Computed values

compound & space group & case & functional & Bader charge of the Li atom (defect charge +1) [e] \\
\hline
Ge4Se3S & P-1 & interstitial Li, an ordered alloy & r2SCAN+rVV10 & 0.87 \\